Simulation summary

Within r2SCAN+rVV10, La2Sn5 in Cmmm is found to have a formation energy of -0.69 eV per atom.

Within PBE0, CrHf7Zr8O32 in I-42m, No. 121 is found to have a formation energy of -3.47 eV per atom.

PbGeS2 in Pmc2_1, No. 26 was studied in optB86b-vdW, where its formation energy equals -0.46 eV per atom.

Within r2SCANh, Sn3GeO5 in Cc, No. 9 (non-spin-polarized) is found to have a formation energy of -1.45 eV per atom.

Zr3Fe8Al in R3m, No. 160 was studied in r²SCAN, where its formation energy equals -0.20 eV per atom.

Within r²SCAN, Ir3Zn in Imm2, No. 44 is found to have a formation energy of -0.12 eV per atom.

Cd4ZnTe5 in R3m, No. 160 was studied in r²SCAN, where its formation energy equals -0.56 eV per atom.

Ba4Zr3TiO12 in P4/mmm, No. 123 was studied in r2SCAN+rVV10, where its formation energy equals -3.61 eV per atom.

Nb3Te4 in P6_3/m, No. 176 was studied in GGA-PBEsol, where its formation energy equals -0.50 eV per atom.

Within r2SCAN+D4, ErPSe4 in P-1, No. 2 is found to have a formation energy of -0.98 eV per atom.

Cd2OSe in I-42d was studied in r²SCAN, where its formation energy equals -0.93 eV per atom.

Ba16AsP7O24N8 in Cm, No. 8 was studied in r2SCANh, where its formation energy equals -2.56 eV per atom.

Within r2SCAN+rVV10, BaYAgSe3 in Cmcm, No. 63 is found to have a formation energy of -1.82 eV per atom.

CdC2N4H8S2Br2 in Pnma, No. 62 was studied in r2SCAN+rVV10, where its formation energy equals -0.40 eV per atom.

Within r2SCAN+rVV10, ThBi in Fm-3m, No. 225 is found to have a formation energy of -0.74 eV per atom.

Within r2SCAN+rVV10, WAlGe in P3_212, No. 153 is found to have a formation energy of -0.09 eV per atom.